DFT results

DFT (PBE) predicts that TlNa2 (P6/mmm) (remark: doubtful) has a density of states within about 0.2 eV of the Fermi level of 0.594 states/eV per atom and a mean Fermi velocity of 4.743 10⁵ m/s.
PBE+D3(BJ) predicts that InAuSb2 (R3m, no. 160) has an elastic constant C44 of 0.68 GPa.